Computed values

[r²SCAN+rVV10] triclinic C18H15Cl6NO5 (P1, #1): number of 2p electrons per carbon atom in filled states = 2.5, centre of gravity of the occupied C 2p states with respect to the top of the valence band = -5.74 eV, number of 1s electrons per hydrogen atom in filled states = 0.6, centre of gravity of the occupied H 1s states with respect to the top of the valence band = -6.09 eV, number of 2p electrons per oxygen atom in filled states = 4.5, centre of gravity of the occupied O 2p states with respect to the top of the valence band = -5.29 eV
[r2SCAN] orthorhombic Ti6NbRh5 (Immm, #71): average volume of titanium atoms by Bader partitioning = 9.8 Å^3, average volume of niobium atoms by Bader partitioning = 18.3 Å^3, average volume of rhodium atoms by Bader partitioning = 20.5 Å^3
[r²SCAN+U] double perovskite Ba2CoWO6: B/G = 2.09, speed of longitudinal sound waves = 5.52 km/s, transverse sound velocity = 2.99 km/s, v_m = 3.33 km/s, Debye temp. = 418 K, lower limit of lattice thermal conductivity = 1.1 W/m-K
[r²SCAN+U] orthorhombic RbMgTiF6 (Imma, #74): CBM effective mass = 10.00 m0
[r2SCAN] tetragonal YPtSn3 (I4mm, #107): real dielectric function ε_1(633 nm) = 0.54, imaginary part of the dielectric function at 633 nm = 34
[r2SCAN] monoclinic Sc3Pd2Au2 (C2/m, #12): second-order elastic constant C11 = 155 GPa, second-order elastic constant C12 = 93.8 GPa, second-order elastic constant C13 = 85.9 GPa, second-order elastic constant C22 = 141 GPa, second-order elastic constant C23 = 105 GPa, second-order elastic constant C33 = 165 GPa
[r2SCAN] Y5Ru4Zn (P4/mmm): Y 4d partial density of states at the Fermi level per eV per Y atom = 0.51, Ru 4d partial density of states at the Fermi level per eV per Ru atom = 0.58, Zn 3d partial density of states at the Fermi level per eV per Zn atom = 0.014
[r2SCAN] orthorhombic La2YRu (Cmcm, #63): calculated band-gap energy = 0.00 eV
[r²SCAN+U] triclinic Na2Ni3O7 (P-1, #2): formation energy from the elements = -1.08 eV atom⁻¹
[r2SCAN] cubic BaNp2N4 (Fd-3m, #227), neptunium-237 Mössbauer spectra: Np IS vs. NpAl2 = -26 mm/s
[r2SCAN] tetragonal Ni9InSn2 (P4/mmm, #123): net spin moment μ_S from a spin-orbit calculation = 1.42 μB per formula unit
[r2SCAN] NiPd6Pt (P4/mmm): slope of ln(magnetic moment) vs. ln(volume) = 0.49, bulk modulus −V(∂P/∂V) = 195 GPa